Computed values

Formula	Case	Theory	Remark	Result
Si(100)-(2×1) with two F atoms per dimer, one at each end	surface Si atom (bonded to 2 Si, and to O of the adsorbate; 1.4 Å below the adsorbate-free surface's top heavy atom) beside intact adsorbed MoO2Cl2, coverage 0.85 per nm²	r2SCAN+rVV10	a bond of the surface opens	shortest bond length Si-Si 2.34 Å; longest bond length Si-Si 2.35 Å; bond length Si-O (to the adsorbate) 1.68 Å
(101)-oriented alpha-cristobalite SiO$_2$ with 4.9 surface NH$_2$ sites per nm²	band of the wag of CH2 bonded to C and N (mixed with the umbrella of CH3 bonded to C; 3 modes per cell) at the reacting site after the step N-H* + Hf(NEtMe)4 → N-Hf(NEtMe)3* + HNEtMe, 1.6 nm² cell	DFT (PBEsol)	not checked against measurements; one of several forms of this termination; the product may have lower forms	infrared intensity (per cell, field normal to the surface) 5.5 km/mol